| formula | system | method | remark | result |
|---|---|---|---|---|
| the reaction CHCHCHCHCC* + O* → CCHCHCHCC* + OH* on Rh(100) | - | harmonic transition-state theory on optB88-vdW//rev-vdW-DF2 | the same calculation in rev-vdW-DF2 missed its lab check on barriers | log₁₀(k<sub>1</sub>/s⁻¹), forward step, per site with θ = 1 for each adsorbed reactant, T = 200 °C 3.7; log₁₀(k<sub>1</sub>/s⁻¹), forward step, per site with θ = 1 for each adsorbed reactant, T = 300 °C 5.2; log₁₀(k<sub>1</sub>/s⁻¹), forward step, per site with θ = 1 for each adsorbed reactant, T = 400 °C 6.3; 300 °C reverse rate constant per site at unit coverages, log10(k/s⁻¹) 3.4 |
| dissociation of adsorbed CH<sub>2</sub>C(O)CCHC into adsorbed CHC(O)CCHC and H on Ir(100) | - | harmonic transition-state theory on r²SCAN+rVV10//rev-vdW-DF2 | the same calculation in rev-vdW-DF2 missed its lab check on barriers | log₁₀ of the forward rate constant k<sub>f</sub> (s⁻¹) at 200 °C 10.8; log₁₀ of the forward rate constant k<sub>f</sub> (s⁻¹) at 300 °C 11.4; log₁₀ of the forward rate constant k<sub>f</sub> (s⁻¹) at 400 °C 11.7; 300 °C reverse rate constant per site at unit coverages, log10(k/s⁻¹) 5.9 |
| the reaction CH3OH* → CH2OH* + H* on Ru(0001) precovered with 2.5 acac per nm² | 1.59 nm² cell, acac: acetylacetonate | harmonic transition-state theory on r²SCAN+rVV10//rev-vdW-DF2 | the same calculation in rev-vdW-DF2 missed its lab check on clean surfaces' barriers; the barrier may be too high, as the path starts above the reactants' lowest state | log₁₀ of the forward rate constant k<sub>f</sub> (s⁻¹) at 200 °C -0.1; log₁₀ of the forward rate constant k<sub>f</sub> (s⁻¹) at 300 °C 2.0; log₁₀ of the forward rate constant k<sub>f</sub> (s⁻¹) at 400 °C 3.5; 300 °C reverse rate constant per site at unit coverages, log10(k/s⁻¹) 1.6; log10 of the reactive sticking coefficient at 300 °C, neglecting site blocking by the layer -6.7 |
| surface reaction SiH(CH<sub>3</sub>)<sub>3</sub>_ads → Si(CH<sub>3</sub>)<sub>3</sub>_ads + H_ads on Mo(110) with 4.5 × 10¹⁴ cm⁻² of preadsorbed N(CH<sub>3</sub>)<sub>2</sub> | supercell area of 1.12 nm² | harmonic transition-state theory on RPBE//rev-vdW-DF2 | the layer rearranges into a higher form than its reference, and a lower one may exist; may be too fast, as any rise to the separated fragments isn't counted; the reactant is unbound in this method, so this means little | log₁₀ of the forward rate constant k<sub>f</sub> (s⁻¹) at 200 °C -18.7; log₁₀ of the forward rate constant k<sub>f</sub> (s⁻¹) at 300 °C -13.6; log₁₀ of the forward rate constant k<sub>f</sub> (s⁻¹) at 400 °C -10.1 |
| the reaction Ti(N(CH3)2)Cl2* → Ti(N(CH3)2)Cl* + Cl* on Si-terminated C49-TiSi2(021) (axes a < c < b) | - | harmonic transition-state theory on r²SCAN+rVV10//rev-vdW-DF2 | the same calculation in rev-vdW-DF2 missed its lab check on barriers | log₁₀ of the forward rate constant k<sub>f</sub> (s⁻¹) at 200 °C 10.7; log₁₀ of the forward rate constant k<sub>f</sub> (s⁻¹) at 300 °C 10.9; log₁₀ of the forward rate constant k<sub>f</sub> (s⁻¹) at 400 °C 11.1; 300 °C reverse rate constant per site at unit coverages, log10(k/s⁻¹) 5.8 |